DFT results

LaAuOS [Cmme] was studied in GGA-PBEsol, where its incompressibility equals 86 GPa. RhPtW [P4/nmm] was studied in PET-OMat-S (machine-learned potential), where its incompressibility equals 244 GPa. Ba4SnGeSeS7 [P1] was studied in MACE-MPA-0+D3(BJ) (machine-learned potential), where its incompressibility equals 33 GPa. Within GGA-PBEsol, Cd2AsI [I-42d] is found to have an incompressibility of 33 GPa. Within HSE, PbSi2Ge3 [P3m1] is found to have an incompressibility of 65 GPa. Within SevenNet-0 (machine-learned potential), Co2Al2Ge [P-3m1] is found to have an incompressibility of 130 GPa. PbAuNi2 [Fm-3m] was studied in PET-OMAD-S (machine-learned potential), where its incompressibility equals 148 GPa. ordered Ga0.5Al0.5P0.5Sb0.5 [Pmc21] was studied in PET-OMAD-S (machine-learned potential), where its incompressibility equals 62 GPa.